Relaxed structures from a DFT study of Fe on Si's site at the Si core of the basal 90° Shockley partial in SiC (P63mc)

They can include metastable forms and reference structures, such as a clean host or a free molecule. Learned potentials proposed many of the starting structures, and made any amorphous part.

The defect in the dipole's cell (C448FeSi447, charge +3, net moment 3 μB), relaxed in r2SCAN:
896
Lattice="19.5527 -20.1928 -1.5565 17.7566 20.1928 1.5522 0 0 12.3107" pbc="T T T"
Si 8.972 -2.384 -0.185
C 8.886 -5.502 -0.064
C 17.567 -17.956 -0.009
Si 19.374 -17.337 -0.005
C 19.454 -15.447 -0.008
Si 15.959 -14.775 -0.013
Si 21.248 -14.824 -0.01
C 15.975 -12.895 -0.012
C 21.283 -12.923 -0.012
Si 14.214 -12.259 -0.013
Si 19.516 -12.285 -0.011
Si 24.854 -12.318 -0.019
C 14.206 -10.394 -0.013
C 19.52 -10.396 -0.011
C 24.863 -10.405 -0.014
Si 12.431 -9.779 -0.016
Si 17.743 -9.761 -0.01
Si 23.08 -9.767 -0.011
Si 28.431 -9.77 -0.015
C 12.411 -7.911 -0.02
C 17.718 -7.871 -0.009
C 23.067 -7.857 -0.008
C 28.433 -7.832 -0.009
Si 8.881 -7.348 -0.037
Si 14.17 -7.275 -0.012
Si 19.486 -7.244 -0.008
Si 24.844 -7.223 -0.009
Si 30.219 -7.202 -0.01
C 14.128 -5.401 -0.008
C 19.433 -5.353 -0.006
C 24.809 -5.312 -0.006
C 30.228 -5.256 -0.007
Si 10.641 -4.883 -0.019
Si 5.404 -4.812 -0.021
Si 15.872 -4.745 -0.005
Si 21.195 -4.717 -0.007
Si 26.588 -4.669 0.004
Si 32.051 -4.673 -0.007
C 10.651 -3.053 -0.008
C 5.483 -2.926 -0.018
C 15.776 -2.855 0.003
C 21.091 -2.818 -0.008
C 26.513 -2.752 0.026
C 32.104 -2.744 -0.006
Si 13.989 -2.251 0.005
Si 3.783 -2.239 0.013
Si 19.268 -2.204 -0.002
Si 24.643 -2.166 0.003
Si 30.302 -2.083 -0.025
C 13.793 -0.364 0.029
C 19.082 -0.317 0.002
C 24.396 -0.272 0.007
C 35.98 -0.297 0.01
C 4.048 -0.347 0.073
Si 5.931 0.242 0.125
Si 11.996 0.23 0.073
Si 9.408 0.205 1.203
C 8.068 -3.027 1.363
C 8.973 2.095 1.414
C 20.226 -17.979 1.535
C 22.12 -15.468 1.531
C 16.805 -15.425 1.529
Si 23.924 -14.855 1.523
Si 18.593 -14.801 1.529
C 13.33 -12.878 1.527
C 18.624 -12.91 1.528
C 23.953 -12.944 1.522
Si 16.862 -12.273 1.528
Si 22.18 -12.301 1.526
C 11.551 -10.405 1.523
C 16.86 -10.395 1.528
C 22.188 -10.401 1.528
C 27.538 -10.413 1.523
Si 9.773 -9.8 1.52
Si 15.086 -9.767 1.527
Si 20.407 -9.765 1.529
Si 25.757 -9.768 1.526
C 9.764 -7.94 1.509
C 15.062 -7.888 1.526
C 20.386 -7.866 1.531
C 25.753 -7.842 1.53
Si 11.528 -7.318 1.525
Si 16.822 -7.253 1.53
Si 22.159 -7.239 1.531
Si 27.536 -7.204 1.534
C 6.252 -5.456 1.516
C 11.507 -5.46 1.529
C 16.771 -5.369 1.533
C 22.111 -5.341 1.534
C 27.523 -5.27 1.543
Si 8.026 -4.874 1.457
Si 13.239 -4.782 1.53
Si 18.523 -4.728 1.534
Si 23.879 -4.703 1.535
Si 29.322 -4.628 1.534
C 2.877 -2.87 1.543
C 13.168 -2.893 1.543
C 18.417 -2.834 1.537
C 23.778 -2.798 1.54
C 29.312 -2.635 1.538
Si 6.368 -2.358 1.527
Si 11.395 -2.308 1.527
Si 16.611 -2.216 1.543
Si 21.938 -2.193 1.538
Si 33.075 -2.159 1.533
C 21.736 -0.305 1.537
C 33.285 -0.261 1.524
Si 19.915 0.324 1.542
Si 25.169 0.423 1.535
Si 35.14 0.352 1.539
Fe 29.699 0.466 1.482
C 19.752 2.215 1.544
C 25.012 2.281 1.545
C 30.117 2.353 1.529
Si 5.185 2.794 1.546
Si 10.759 2.757 1.516
Si 16.165 2.822 1.547
Si 21.49 2.86 1.541
Si 31.902 2.935 1.532
Si 26.706 2.993 1.549
C 5.25 4.694 1.537
C 10.693 4.66 1.532
C 16.078 4.713 1.543
C 21.414 4.74 1.543
C 26.689 4.833 1.548
C 31.931 4.804 1.539
Si 7.06 5.303 1.509
Si 12.475 5.315 1.54
Si 17.846 5.355 1.542
Si 23.159 5.394 1.543
Si 28.442 5.468 1.539
C 7.078 7.226 1.527
C 12.447 7.228 1.541
C 17.804 7.25 1.542
C 23.129 7.271 1.542
C 28.435 7.322 1.54
Si 10.657 7.851 1.538
Si 16.015 7.871 1.543
Si 21.347 7.884 1.542
Si 26.656 7.922 1.541
C 10.657 9.774 1.543
C 16.006 9.769 1.545
C 21.332 9.761 1.541
C 26.647 9.776 1.534
Si 14.228 10.405 1.546
Si 19.559 10.395 1.543
Si 24.868 10.385 1.537
C 24.865 12.25 1.534
C 19.569 12.287 1.545
Si 16.035 12.933 1.549
Si 21.345 12.899 1.542
C 21.383 14.78 1.544
Si 27.412 -2.145 1.564
C 11.159 -0.419 1.594
C 1.333 -0.316 1.555
C 16.407 -0.33 1.56
C 27.178 -0.222 1.609
Si 3.149 0.302 1.57
Si 14.579 0.287 1.584
C 3.351 2.193 1.553
C 14.394 2.179 1.551
C 14.243 12.32 1.55
C 16.08 14.833 1.554
Si 17.882 15.452 1.552
C 17.983 17.352 1.56
Si 16.236 17.999 1.559
C 6.742 -0.523 1.759
C 8.275 -0.526 2.471
Si 8.805 -2.356 2.906
Si 8.88 -7.335 3.043
C 8.875 -5.478 3.019
Si 10.615 -4.827 3.049
Si 7.946 2.717 2.972
C 7.957 4.64 3.027
C 17.567 -17.959 3.067
Si 19.372 -17.337 3.071
C 19.452 -15.447 3.068
Si 15.957 -14.774 3.07
Si 21.247 -14.823 3.067
C 15.975 -12.896 3.067
C 21.282 -12.923 3.066
Si 14.213 -12.264 3.068
Si 19.515 -12.286 3.067
Si 24.856 -12.32 3.059
C 14.207 -10.398 3.065
C 19.519 -10.397 3.068
C 24.864 -10.406 3.065
Si 12.433 -9.784 3.062
Si 17.742 -9.763 3.067
Si 23.081 -9.768 3.067
Si 28.43 -9.77 3.064
C 12.417 -7.921 3.058
C 17.717 -7.873 3.068
C 23.067 -7.857 3.07
C 28.433 -7.833 3.072
Si 14.172 -7.276 3.063
Si 19.484 -7.245 3.07
Si 24.846 -7.224 3.071
Si 30.22 -7.205 3.069
C 14.132 -5.402 3.065
C 19.431 -5.355 3.073
C 24.812 -5.312 3.075
C 30.23 -5.261 3.072
Si 5.405 -4.818 3.065
Si 15.872 -4.743 3.072
Si 21.192 -4.72 3.074
Si 26.591 -4.665 3.088
Si 32.055 -4.681 3.073
C 5.489 -2.94 3.073
C 10.573 -2.934 3.057
C 15.773 -2.851 3.08
C 21.083 -2.823 3.076
C 32.111 -2.757 3.074
C 26.522 -2.739 3.107
Si 3.779 -2.248 3.082
Si 13.98 -2.245 3.087
Si 19.263 -2.204 3.077
Si 24.647 -2.175 3.08
Si 30.314 -2.114 3.089
C 3.966 -0.351 3.112
C 13.708 -0.363 3.142
C 19.069 -0.318 3.076
C 24.417 -0.279 3.064
C 35.978 -0.297 3.076
C 30.613 -0.215 3.117
Si 5.765 0.239 3.148
Si 0.499 0.324 3.095
Si 17.259 0.311 3.087
Si 22.553 0.348 3.072
Si 32.505 0.409 3.056
C 6.069 2.129 3.069
C 11.67 2.121 3.087
C 17.087 2.204 3.083
C 22.393 2.234 3.078
C 32.691 2.278 3.082
C 27.552 2.389 3.114
Si 2.491 2.83 3.094
Si 13.461 2.783 3.091
Si 18.839 2.842 3.079
Si 24.112 2.902 3.087
Si 34.495 2.887 3.082
Si 29.296 2.994 3.093
C 13.385 4.682 3.081
C 18.754 4.727 3.08
C 24.059 4.771 3.083
C 29.315 4.838 3.078
Si 9.763 5.276 3.066
Si 15.164 5.336 3.083
Si 20.51 5.371 3.079
Si 25.796 5.442 3.088
Si 31.082 5.451 3.08
C 9.76 7.207 3.076
C 15.126 7.241 3.082
C 20.471 7.257 3.079
C 25.78 7.301 3.08
Si 7.979 7.856 3.07
Si 13.335 7.861 3.082
Si 18.687 7.878 3.081
Si 23.999 7.902 3.078
Si 29.317 7.932 3.079
C 13.33 9.772 3.083
C 18.673 9.765 3.081
C 23.987 9.765 3.076
Si 11.551 10.418 3.081
Si 16.898 10.401 3.083
Si 22.212 10.389 3.079
C 16.914 12.302 3.085
C 22.215 12.268 3.08
C 11.559 12.353 3.085
Si 18.697 12.919 3.085
Si 23.988 12.87 3.072
Si 13.356 12.959 3.085
C 18.744 14.81 3.088
C 13.386 14.877 3.088
Si 20.533 15.427 3.085
Si 15.205 15.476 3.089
C 15.287 17.383 3.093
Si 18.901 17.98 3.097
Si 11.825 0.222 3.189
Si 27.648 0.584 3.186
Si 8.34 0.213 4.294
C 8.053 -3.005 4.496
C 8.799 2.081 4.504
C 20.227 -17.978 4.607
C 22.12 -15.466 4.604
C 16.806 -15.429 4.607
Si 23.923 -14.853 4.598
Si 18.592 -14.803 4.608
C 13.327 -12.88 4.606
C 18.624 -12.911 4.606
C 23.954 -12.943 4.598
Si 16.862 -12.274 4.607
Si 22.18 -12.3 4.604
C 11.551 -10.404 4.599
C 16.859 -10.395 4.606
C 22.189 -10.399 4.606
C 27.538 -10.414 4.6
Si 9.773 -9.801 4.594
Si 15.086 -9.765 4.604
Si 20.408 -9.764 4.607
Si 25.758 -9.767 4.604
C 9.764 -7.942 4.582
C 15.061 -7.886 4.603
C 20.387 -7.865 4.609
C 25.754 -7.841 4.609
Si 11.526 -7.315 4.588
Si 16.822 -7.252 4.607
Si 22.162 -7.236 4.609
Si 27.536 -7.201 4.615
C 6.253 -5.462 4.597
C 11.505 -5.454 4.582
C 16.77 -5.369 4.611
C 22.115 -5.337 4.613
C 27.524 -5.262 4.627
Si 8.017 -4.865 4.556
Si 13.246 -4.793 4.604
Si 18.522 -4.728 4.613
Si 23.886 -4.696 4.616
Si 29.324 -4.633 4.618
C 2.879 -2.865 4.621
C 13.182 -2.914 4.615
C 18.415 -2.834 4.617
C 23.79 -2.793 4.621
C 29.319 -2.657 4.626
Si 11.414 -2.361 4.627
Si 6.372 -2.299 4.61
Si 16.612 -2.216 4.62
Si 21.938 -2.19 4.615
Si 33.097 -2.172 4.608
C 1.347 -0.317 4.641
C 16.42 -0.33 4.627
C 21.71 -0.304 4.596
C 33.312 -0.269 4.597
Si 14.603 0.289 4.643
Si 19.9 0.325 4.611
Si 35.15 0.347 4.611
Si 25.147 0.402 4.616
C 3.365 2.187 4.636
C 14.41 2.182 4.625
C 19.743 2.216 4.616
C 24.993 2.277 4.63
C 30.105 2.361 4.643
Si 10.69 2.684 4.6
Si 5.205 2.779 4.629
Si 16.172 2.825 4.622
Si 21.481 2.862 4.615
Si 31.903 2.951 4.631
C 10.66 4.619 4.611
C 5.257 4.684 4.616
C 16.082 4.714 4.62
C 21.411 4.743 4.616
C 26.68 4.833 4.633
C 31.932 4.807 4.623
Si 7.067 5.289 4.588
Si 12.458 5.295 4.617
Si 17.848 5.356 4.619
Si 23.153 5.406 4.615
Si 28.436 5.459 4.63
C 7.081 7.218 4.605
C 12.439 7.217 4.618
C 17.805 7.251 4.62
C 23.126 7.278 4.615
C 28.435 7.317 4.617
Si 10.655 7.851 4.615
Si 16.017 7.871 4.62
Si 21.345 7.887 4.618
Si 26.656 7.92 4.617
C 10.656 9.774 4.618
C 16.006 9.769 4.621
C 21.33 9.763 4.618
C 26.646 9.774 4.611
Si 14.228 10.407 4.62
Si 19.558 10.396 4.62
Si 24.868 10.386 4.614
C 14.243 12.322 4.621
C 19.568 12.286 4.622
C 24.866 12.254 4.61
Si 16.035 12.934 4.623
Si 21.344 12.898 4.62
C 16.08 14.835 4.624
C 21.382 14.779 4.622
Si 17.883 15.453 4.626
C 17.983 17.354 4.633
Si 16.235 17.999 4.63
Si 27.418 -2.109 4.658
C 6.591 -0.403 4.69
C 27.12 -0.212 4.745
Si 3.177 0.297 4.668
Si 30.143 0.557 4.656
Si 26.687 2.99 4.674
C 11.028 -0.532 4.838
C 9.484 -0.553 5.514
Si 8.972 -2.384 5.971
C 17.582 -17.961 6.143
Si 19.38 -17.337 6.148
C 19.457 -15.447 6.145
Si 15.951 -14.781 6.146
Si 21.25 -14.824 6.145
C 15.973 -12.898 6.144
C 21.284 -12.923 6.143
Si 14.214 -12.259 6.143
Si 19.516 -12.286 6.144
Si 24.854 -12.318 6.137
C 14.206 -10.393 6.141
C 19.52 -10.396 6.145
C 24.864 -10.405 6.142
Si 12.431 -9.779 6.139
Si 17.743 -9.761 6.144
Si 23.082 -9.764 6.145
Si 28.432 -9.773 6.14
C 12.41 -7.91 6.135
C 17.718 -7.871 6.145
C 23.072 -7.851 6.148
C 28.438 -7.84 6.146
Si 8.88 -7.348 6.119
Si 14.17 -7.275 6.143
Si 19.486 -7.243 6.147
Si 24.853 -7.214 6.149
Si 30.228 -7.218 6.14
C 8.886 -5.502 6.092
C 14.128 -5.401 6.147
C 30.251 -5.294 6.138
Si 10.641 -4.883 6.136
Si 5.403 -4.812 6.134
Si 32.074 -4.699 6.147
C 10.651 -3.053 6.148
C 5.483 -2.926 6.137
C 32.153 -2.787 6.145
Si 30.373 -2.151 6.148
C 24.297 -0.276 6.107
C 35.989 -0.3 6.147
Si 22.518 0.347 6.13
C 11.697 2.122 6.144
C 22.372 2.238 6.149
Si 7.957 2.72 6.092
C 7.961 4.643 6.126
Si 9.764 5.28 6.145
Si 7.979 7.855 6.147
C 19.432 -5.353 6.151
C 24.825 -5.295 6.156
Si 15.872 -4.744 6.151
Si 21.193 -4.716 6.152
Si 26.61 -4.636 6.181
C 15.776 -2.854 6.159
C 21.084 -2.818 6.154
C 26.57 -2.676 6.225
Si 13.989 -2.251 6.161
Si 3.782 -2.239 6.167
Si 19.263 -2.202 6.156
Si 24.648 -2.144 6.17
C 13.794 -0.364 6.186
C 4.046 -0.347 6.228
C 19.073 -0.315 6.161
C 30.671 -0.249 6.156
Si 11.996 0.231 6.229
Si 0.494 0.325 6.167
Si 17.251 0.312 6.171
Si 32.548 0.383 6.156
C 6.099 2.138 6.185
C 17.085 2.204 6.164
C 32.7 2.263 6.16
C 27.53 2.375 6.217
Si 2.489 2.833 6.168
Si 13.474 2.795 6.155
Si 18.839 2.84 6.16
Si 24.079 2.935 6.155
Si 34.496 2.881 6.162
Si 29.266 2.98 6.205
C 13.39 4.689 6.157
C 18.755 4.726 6.159
C 24.045 4.796 6.15
C 29.303 4.832 6.167
Si 15.167 5.339 6.158
Si 20.511 5.371 6.158
Si 31.072 5.445 6.166
Si 25.789 5.453 6.169
C 9.761 7.21 6.152
C 15.129 7.242 6.158
C 20.472 7.258 6.158
C 25.778 7.311 6.157
Si 13.337 7.86 6.156
Si 18.687 7.878 6.159
Si 23.997 7.904 6.156
Si 29.317 7.935 6.156
C 13.333 9.77 6.157
C 18.673 9.765 6.159
C 23.985 9.767 6.153
Si 11.553 10.413 6.157
Si 16.898 10.4 6.16
Si 22.21 10.39 6.157
C 11.564 12.342 6.157
C 16.913 12.302 6.161
C 22.214 12.268 6.157
Si 18.696 12.919 6.161
Si 23.988 12.867 6.152
Si 13.36 12.952 6.16
C 18.743 14.811 6.164
C 13.397 14.863 6.16
Si 20.533 15.43 6.163
Si 15.211 15.47 6.164
C 15.303 17.376 6.166
Si 18.903 17.98 6.175
Si 5.931 0.242 6.28
Si 27.224 0.565 6.508
Si 9.408 0.205 7.358
C 8.067 -3.026 7.518
Si 8.025 -4.874 7.612
Si 25.119 0.529 7.565
C 8.972 2.096 7.569
C 20.229 -17.979 7.691
C 22.121 -15.468 7.686
C 16.813 -15.426 7.682
Si 23.924 -14.855 7.678
Si 18.595 -14.801 7.683
C 13.331 -12.869 7.681
C 18.626 -12.909 7.682
C 23.954 -12.943 7.677
Si 16.864 -12.27 7.681
Si 22.181 -12.299 7.681
C 11.551 -10.401 7.679
C 16.86 -10.392 7.681
C 22.189 -10.398 7.683
C 27.539 -10.415 7.678
Si 9.772 -9.798 7.675
Si 15.087 -9.765 7.68
Si 20.408 -9.764 7.684
Si 25.759 -9.767 7.681
C 9.763 -7.938 7.665
C 15.062 -7.887 7.68
C 20.388 -7.864 7.686
C 25.758 -7.841 7.686
Si 11.527 -7.317 7.68
Si 16.822 -7.252 7.684
Si 22.163 -7.234 7.687
Si 27.542 -7.205 7.687
C 6.252 -5.455 7.671
C 11.507 -5.459 7.685
C 16.771 -5.368 7.689
C 22.116 -5.335 7.689
C 27.549 -5.275 7.696
Si 13.239 -4.782 7.686
Si 18.523 -4.727 7.69
Si 23.885 -4.69 7.691
Si 29.374 -4.674 7.691
C 2.876 -2.87 7.698
C 13.168 -2.893 7.699
C 18.415 -2.833 7.696
C 23.782 -2.789 7.693
C 29.446 -2.768 7.695
Si 6.367 -2.358 7.682
Si 11.395 -2.308 7.683
Si 16.611 -2.215 7.701
Si 21.942 -2.186 7.692
Si 33.113 -2.182 7.691
Si 27.656 -2.11 7.744
C 11.159 -0.419 7.75
C 1.329 -0.316 7.709
C 16.409 -0.329 7.72
C 21.734 -0.298 7.69
C 33.366 -0.283 7.675
Si 3.147 0.302 7.725
Si 14.58 0.287 7.742
Si 19.915 0.327 7.699
Si 35.173 0.343 7.689
Si 29.948 0.408 7.708
C 3.35 2.192 7.708
C 14.395 2.18 7.708
C 19.746 2.217 7.698
C 30.099 2.295 7.71
C 24.934 2.376 7.7
Si 5.185 2.794 7.701
Si 10.759 2.757 7.672
Si 16.166 2.822 7.703
Si 21.484 2.862 7.696
Si 31.875 2.914 7.705
Si 26.665 3.017 7.738
C 5.25 4.694 7.692
C 10.694 4.66 7.687
C 16.079 4.712 7.699
C 21.412 4.743 7.698
C 31.929 4.789 7.698
C 26.675 4.859 7.716
Si 7.06 5.303 7.664
Si 12.475 5.315 7.695
Si 17.848 5.354 7.698
Si 23.154 5.405 7.701
Si 28.431 5.483 7.698
C 7.079 7.226 7.682
C 12.448 7.228 7.696
C 17.805 7.25 7.698
C 23.127 7.279 7.697
C 28.431 7.335 7.693
Si 10.658 7.85 7.693
Si 16.017 7.87 7.698
Si 21.345 7.887 7.697
Si 26.654 7.929 7.696
C 10.659 9.773 7.697
C 16.007 9.768 7.699
C 21.33 9.763 7.696
C 26.644 9.781 7.689
Si 14.228 10.403 7.698
Si 19.557 10.396 7.698
Si 24.865 10.387 7.692
C 14.243 12.317 7.7
C 19.567 12.288 7.7
C 24.863 12.251 7.689
Si 16.035 12.931 7.701
Si 21.344 12.899 7.697
C 16.082 14.83 7.703
C 21.382 14.781 7.698
Si 17.883 15.45 7.704
C 17.987 17.349 7.71
Si 16.242 17.995 7.708
C 6.741 -0.523 7.915
C 28.189 -0.244 7.851
C 8.274 -0.526 8.626
Si 8.805 -2.355 9.061
Si 7.946 2.717 9.128
C 17.575 -17.958 9.224
Si 19.375 -17.335 9.227
C 19.455 -15.446 9.223
Si 15.966 -14.763 9.219
Si 21.248 -14.822 9.222
C 15.983 -12.887 9.221
C 21.283 -12.922 9.22
Si 14.218 -12.258 9.219
Si 19.516 -12.285 9.221
Si 24.856 -12.32 9.214
C 14.209 -10.394 9.22
C 19.519 -10.395 9.222
C 24.865 -10.406 9.219
Si 12.434 -9.783 9.217
Si 17.743 -9.761 9.222
Si 23.083 -9.765 9.222
Si 28.432 -9.771 9.219
C 12.417 -7.92 9.214
C 17.718 -7.871 9.223
C 23.072 -7.852 9.224
C 28.437 -7.838 9.226
Si 8.88 -7.335 9.199
Si 14.172 -7.276 9.218
Si 19.486 -7.243 9.225
Si 24.852 -7.216 9.224
Si 30.228 -7.215 9.232
C 8.875 -5.477 9.175
C 14.131 -5.402 9.22
C 19.433 -5.353 9.228
C 24.825 -5.299 9.224
C 30.251 -5.289 9.242
Si 5.404 -4.817 9.22
Si 10.614 -4.826 9.205
Si 15.872 -4.743 9.228
Si 21.194 -4.715 9.228
Si 32.077 -4.7 9.233
Si 26.611 -4.645 9.22
C 5.488 -2.94 9.229
C 10.572 -2.933 9.212
C 15.772 -2.851 9.236
C 21.087 -2.818 9.23
C 32.167 -2.796 9.24
C 26.569 -2.704 9.209
Si 3.777 -2.248 9.238
Si 13.98 -2.245 9.243
Si 19.268 -2.203 9.234
Si 24.684 -2.138 9.199
Si 30.404 -2.12 9.227
C 19.084 -0.316 9.239
C 35.986 -0.299 9.243
C 24.456 -0.246 9.168
C 30.829 -0.25 9.169
Si 17.266 0.312 9.247
Si 22.586 0.357 9.212
Si 32.574 0.374 9.219
C 6.068 2.129 9.224
C 11.671 2.122 9.243
C 17.09 2.204 9.241
C 22.378 2.239 9.238
C 32.723 2.264 9.229
Si 13.462 2.783 9.247
Si 18.843 2.841 9.238
Si 24.084 2.928 9.248
Si 34.502 2.883 9.232
Si 29.292 3.03 9.228
C 7.957 4.64 9.182
C 13.385 4.682 9.237
C 18.756 4.727 9.237
C 24.047 4.794 9.25
C 29.311 4.869 9.227
Si 9.763 5.276 9.221
Si 15.165 5.335 9.238
Si 20.512 5.37 9.238
Si 25.786 5.462 9.247
Si 31.083 5.46 9.233
C 9.761 7.207 9.231
C 15.128 7.24 9.237
C 20.472 7.257 9.237
C 25.776 7.318 9.238
Si 7.98 7.855 9.225
Si 13.337 7.86 9.237
Si 18.688 7.878 9.237
Si 23.996 7.907 9.238
Si 29.317 7.938 9.232
C 13.333 9.771 9.239
C 18.673 9.765 9.237
C 23.983 9.769 9.233
Si 11.553 10.414 9.238
Si 16.898 10.4 9.238
Si 22.21 10.391 9.235
C 11.564 12.343 9.242
C 16.912 12.302 9.241
C 22.214 12.27 9.235
Si 13.361 12.948 9.242
Si 18.695 12.918 9.24
Si 23.987 12.871 9.228
C 18.743 14.81 9.243
C 13.401 14.855 9.244
Si 20.532 15.427 9.241
Si 15.215 15.465 9.245
C 15.316 17.368 9.248
C 3.963 -0.35 9.268
C 13.708 -0.363 9.298
Si 5.763 0.239 9.304
Si 11.825 0.222 9.345
Si 0.501 0.324 9.256
C 27.545 2.389 9.266
Si 2.492 2.83 9.25
Si 18.9 17.979 9.252
Si 27.885 0.579 9.502
Si 8.339 0.214 10.449
Si 29.991 0.58 10.582
C 9.764 -7.941 10.738
Si 11.527 -7.315 10.744
C 11.505 -5.454 10.737
Si 8.017 -4.865 10.711
C 8.053 -3.005 10.652
C 8.799 2.081 10.659
C 30.169 2.418 10.745
Si 7.067 5.29 10.744
C 20.224 -17.977 10.767
Si 22.04 -17.359 10.769
C 22.119 -15.466 10.76
C 16.811 -15.423 10.76
Si 23.923 -14.853 10.753
Si 18.595 -14.801 10.762
C 13.331 -12.872 10.759
C 18.626 -12.909 10.761
C 23.953 -12.943 10.753
Si 16.865 -12.269 10.76
Si 22.18 -12.3 10.758
C 11.551 -10.403 10.757
C 16.86 -10.391 10.762
C 22.189 -10.4 10.76
C 27.538 -10.414 10.755
Si 9.774 -9.8 10.751
Si 15.087 -9.764 10.759
Si 20.408 -9.763 10.761
Si 25.758 -9.767 10.758
C 15.061 -7.885 10.759
C 20.389 -7.863 10.763
C 25.754 -7.841 10.763
Si 16.822 -7.252 10.762
Si 22.163 -7.234 10.763
Si 27.537 -7.2 10.762
C 6.253 -5.462 10.752
C 16.77 -5.369 10.766
C 22.119 -5.333 10.765
C 27.524 -5.262 10.769
Si 13.246 -4.793 10.759
Si 18.523 -4.728 10.767
Si 23.891 -4.689 10.76
Si 29.322 -4.619 10.761
C 2.879 -2.865 10.779
C 13.182 -2.914 10.77
C 18.416 -2.834 10.772
C 23.806 -2.777 10.752
C 29.31 -2.626 10.754
Si 11.414 -2.361 10.783
Si 6.372 -2.299 10.765
Si 16.613 -2.216 10.775
Si 21.955 -2.187 10.763
Si 33.103 -2.164 10.774
Si 27.382 -2.115 10.791
C 6.59 -0.403 10.845
C 1.345 -0.316 10.804
C 16.422 -0.331 10.782
C 21.766 -0.299 10.762
C 33.332 -0.268 10.785
Si 3.175 0.297 10.827
Si 14.605 0.289 10.798
Si 19.928 0.326 10.773
Si 35.152 0.348 10.785
Si 25.172 0.392 10.761
C 3.365 2.187 10.793
C 14.411 2.182 10.78
C 19.749 2.215 10.779
C 24.993 2.277 10.775
Si 10.689 2.684 10.755
Si 5.205 2.78 10.785
Si 16.174 2.825 10.778
Si 21.486 2.859 10.778
Si 26.681 3.002 10.776
Si 31.919 2.968 10.758
C 10.66 4.62 10.767
C 5.257 4.684 10.772
C 16.083 4.714 10.776
C 21.413 4.741 10.778
C 26.678 4.846 10.784
C 31.954 4.827 10.768
Si 12.458 5.295 10.773
Si 17.849 5.356 10.776
Si 23.154 5.405 10.783
Si 28.436 5.474 10.769
C 7.081 7.218 10.76
C 12.44 7.217 10.774
C 17.806 7.251 10.776
C 23.126 7.279 10.779
C 28.433 7.329 10.773
Si 10.655 7.851 10.771
Si 16.017 7.871 10.776
Si 21.345 7.887 10.776
Si 26.655 7.926 10.775
C 10.658 9.773 10.776
C 16.007 9.769 10.777
C 21.33 9.763 10.774
C 26.645 9.779 10.768
Si 14.229 10.406 10.778
Si 19.557 10.396 10.776
Si 24.867 10.389 10.77
C 14.243 12.319 10.783
C 19.567 12.287 10.778
C 24.865 12.256 10.766
Si 16.035 12.932 10.782
Si 21.343 12.898 10.775
C 16.082 14.83 10.786
C 21.381 14.779 10.778
Si 17.884 15.451 10.785
C 17.988 17.352 10.792
Si 16.241 17.995 10.792
C 26.948 -0.256 10.851
C 11.028 -0.532 10.993
C 9.484 -0.553 11.669
C 30.59 -0.171 12.187
Si 7.957 2.721 12.247
Si 0.49 0.326 12.331
Si 17.256 0.311 12.324
Si 22.565 0.347 12.317
Si 32.476 0.416 12.299
Si 27.672 0.562 12.321
C 6.099 2.139 12.341
C 11.697 2.122 12.298
C 17.086 2.203 12.32
C 22.392 2.233 12.317
C 32.706 2.282 12.305
C 27.565 2.384 12.311
Si 13.474 2.795 12.31
Si 18.841 2.839 12.317
Si 24.111 2.901 12.309
Si 34.499 2.887 12.311
Si 29.313 3.003 12.272
C 7.961 4.643 12.282
C 13.39 4.689 12.312
C 18.755 4.725 12.315
C 24.058 4.772 12.318
C 29.317 4.85 12.312
Si 9.764 5.28 12.301
Si 15.167 5.339 12.313
Si 20.51 5.369 12.315
Si 25.794 5.449 12.319
Si 31.087 5.457 12.305
C 9.761 7.21 12.308
C 15.128 7.242 12.314
C 20.471 7.256 12.315
C 25.779 7.308 12.316
Si 7.98 7.856 12.302
Si 13.337 7.86 12.312
Si 18.687 7.877 12.315
Si 23.998 7.904 12.314
Si 29.318 7.935 12.311
C 13.332 9.771 12.315
C 18.673 9.765 12.315
C 23.986 9.767 12.31
Si 11.553 10.414 12.317
Si 16.898 10.4 12.317
Si 22.211 10.39 12.312
C 11.564 12.343 12.325
C 16.913 12.302 12.32
C 22.215 12.268 12.313
Si 18.696 12.919 12.318
Si 23.988 12.868 12.307
Si 13.36 12.953 12.325
C 18.744 14.811 12.322
C 13.397 14.863 12.332
Si 20.533 15.43 12.32
Si 15.211 15.471 12.326
C 15.307 17.374 12.333
Si 18.902 17.98 12.335
